When an oxygen self-interstitial neighboring silicon substituting for gallium (O_i–Si_Ga) in monoclinic Ga2O3 (+1 charge state, on the gallium site coordinated by 4 O at 1.84 to 1.87 Å and the oxygen site coordinated by 3 Ga at 1.84 to 1.94 Å) is calculated with DFT-r2SCAN, the Q_O (Bader, single atom at r = 0.8 Å from the defect centre) is -0.83 e, the Q_O (Bader, single atom at r = 1.7 Å from the defect centre) is -0.71 e, the Q_O (Bader, single atom at r = 1.9 Å from the defect centre) is -1.50 e, the ⟨q_Bader⟩ over 2 O atoms at 2.1 Å from the defect centre is -1.48 e, the ⟨q_Bader⟩ over 2 O atoms at 2.9 Å from the defect centre is -1.28 e and the q_Bader(Ga) at 3.0 Å from the defect centre (mean of 2 atoms, lower-valued of 2 distinct sets there) is 1.92 e.
When the gas-phase reaction CrCl → Cr + Cl is calculated with PBE0-D3(BJ), the d_reactant(Cr-Cl), leaving ligand is 2.191 angstrom, the total Mayer-Wiberg bond order to the leaving ligand is 0.73, the relaxed force constant of the dissociating bond is 199 N/m, the QTAIM charge of the leaving ligand in the reactant is -0.69 e and the D_e to unrelaxed fragments is 371 kJ mol⁻¹.
We ran optB88-vdW//rev-vdW-DF2 on an adlayer of SiF on the Si-terminated (10-12) surface of TaSi2 (cell cross-section 1.53 nm^2) (remark: not checked against measurements; the surface itself rearranges; lies above a mixture of thinner and denser layers in rev-vdW-DF2) and found that its mean formation energy per adsorbate at 5.9 per nm², referenced to HF(g), SiH4(g) and H2(g) is -1.53 eV.
When Cu_i in amorphous Nb2O5 (defect charge +1, ensemble average over cells) is calculated with HSE06 on r²SCAN geometries (remark: not checked against measurements; a learned potential made the glass), the barrier to diffuse 10 Å from its lowest-energy site is 0.82 eV.